HSE06 ΔSCF on r2SCAN geometries gives Ca on Ga's site next to F on N's site in wurtzite GaN (space group P63mc) (charge -1, atom: N with 3 Ga at 1.87 to 1.90 Å and 1 Ca at 2.26 Å, 2.3 Å from the defect) (remark: such values missed their lab check) a N 1s binding energy shift with respect to the pristine bulk of -1.33 eV.

HSE06 ΔSCF on r2SCAN+rVV10 geometries predicts that an N atom (bonded to 2 C and Hf, and to Al of the surface; one of 2 alike) of adsorbed HfCp(NMe2)3 (with a ligand detached from its metal) on clean AlN(10-10) slab (coverage 0.59 per nm²) (remark: not checked against measurements; partly dissociated, with a bond stretched by over 18%; at best metastable, as a reacted form is lower) has a core-level shift of N 1s, referenced to N bonded to 2 C and Hf in isolated HfCp(NMe2)3, mean of 3 such atoms of 0.92 eV.